First-principles data

Crystal & Symmetry & Case & Method & Remark & Result \\
\hline
TlAuI2 & C2/m & +1% uniaxial strain along [001], other dimensions held & GGA-PBEsol & - & lowest optical phonon frequency at Γ (imaginary shown as negative) 27.98 cm⁻¹; relative permittivity εr (electronic contribution, averaged over directions) 6.376; long-wavelength refractive index n∞ averaged over polarisation directions 2.525 \\
Y₂BiO₂ & I4/mmm & ε_biax = +2.4% in the (100) plane & r²SCAN & - & V/N 20.7 Å³/atom \\
W₃Mo₅ & Im3̄m & - & r²SCAN & - & density of states N(E) averaged over approximately EF ± 0.2 eV 0.501 states/eV per atom \\
Mn₂RhIn & F4̄3m & - & mBEEF & not the ground state & formation energy from the elements -0.27 eV/atom \\
Cs₂CaH₂F₂ & I4/mmm & under 1 GPa pressure & r²SCAN & - & lowest optical phonon frequency at Γ (imaginary shown as negative) 54.10 cm⁻¹; relative permittivity εr (electronic contribution, averaged over directions) 2.694; long-wavelength refractive index n∞ averaged over polarisation directions 1.641; linear birefringence (e-ray index minus o-ray index) -0.009 \\
AuZnIn & F-43m & - & r²SCAN & - & bulk resistivity at room temperature 7.7 uOhm cm \\
HgCd₂STe₂ & Cm & - & B3LYP & - & computed direct gap Eg,dir 1.128 eV \\
Sc2SiS & R-3m & - & BEEF-vdW & - & density of states N(E) averaged over approximately EF ± 0.2 eV 0.299 states/eV per atom; average Fermi velocity 4.405 10⁵ m/s \\
Co₃NCl₂I & Pm & - & rVV10 & doubtful: two programs disagree under rVV10 & net magnetic moment μ 0.16 μ_B/atom \\
Mg3Rh3Ge & R-3m & - & mBEEF & - & V/N 15.8 Å³/atom \\
RbNa₂CuSe₂ & I4mm & - & B3LYP & - & computed energy gap 3.07 eV \\
CsZn4BiAs2 & P4/mmm & at 1.5 GPa & HSE & - & V/N 24.8 Å³/atom \\